DFT results

hexagonal HfN2W (P-6m2), at 4 GPa by r2SCAN => average volume per atom 10.7 Å3/atom